Calculated properties

1. OH-terminated α-cristobalite SiO₂(101) with 4.9 OH nm⁻² as single silanols, reaction O-AlMe(OiPr)* + H2O2 → O-Al(OMe)(OiPr)* + H2O (oxidant's insertion; following O-H* + AlMe2(OiPr) → O-AlMe(OiPr)* + CH4; the grafted Al is bonded to one O and one OH of the surface), lateral cell size 1.63 nm²: transition-state theory on RPBE//r2SCAN+rVV10 (remark: not checked against measurements) common logarithm of the rate coefficient in s⁻¹ for reaction from the adsorbed state at T = 300 °C 4.2, common logarithm of the rate coefficient in s⁻¹ for reaction from the adsorbed state at T = 400 °C 5.8
2. H-passivated Si(100)-(2×1), each dimer atom bonded to one H, reaction Si-H* + FeCp2 → Si-Fe(C5H5)* + CpH (ligand exchange on a hydrogen-ended surface), lateral cell area of 1.18 nm²: transition-state theory on HSE06-D3(BJ)//r2SCAN+rVV10 (remark: not checked against measurements; a spin crossing wasn't calculated) log10 of the rate coefficient in s⁻¹ for crossing the barrier out of the adsorbed state at 100 °C -15.5, log10 of the rate coefficient in s⁻¹ for crossing the barrier out of the adsorbed state at 200 °C -9.4, log10 of the rate coefficient in s⁻¹ for crossing the barrier out of the adsorbed state at 300 °C -5.4, log10 of the rate coefficient in s⁻¹ for crossing the barrier out of the adsorbed state at 400 °C -2.7
3. NH₂/NH-terminated β-Si₃N₄(0001) (6.0 NH₂/nm², 6.0 NH/nm²), etch step (*N)2(*NH)Si(SH) + HF(g) → (*N)2(*NH)SiF + H2S(g) (HF replacing SH), 1.50 nm² slab model: transition-state theory on HSE06-D3(BJ)//r2SCAN+rVV10 (remark: r2SCAN+rVV10 missed its lab check on barriers) common logarithm of the rate coefficient in s⁻¹ for crossing the barrier from the adsorbed state at 25 °C -24.6, common logarithm of the rate coefficient in s⁻¹ for crossing the barrier from the adsorbed state at 250 °C -8.6, common logarithm of the rate coefficient in s⁻¹ for crossing the barrier from the adsorbed state at 600 °C -0.1